Within r2SCAN molecular dynamics, the recoil ejection of TiO from the surface of TiN(100), initially bare, with N swapped for 2 O at 8.4 nm⁻² (outward-normal kick to the whole TiO group incl. shared ligands, 1 Ti-N, 3 Ti-O and 2 O-Ti bonds to the surface, Ti 2.55 Å below the highest atom, 0.71 nm² cell, 0 K, one trajectory, 12.57 eV recoil) is found to have a magnetization integrated over the atomic spheres of the TiO at 99.55 fs of 1.20 Bohr magnetons, a magnetization integrated over the atomic spheres of the TiO at 127.61 fs of 1.18 Bohr magnetons, a magnetization integrated over the atomic spheres of the TiO at 155.68 fs of 1.16 Bohr magnetons and a magnetization integrated over the atomic spheres of the TiO at 189.37 fs of 1.16 Bohr magnetons.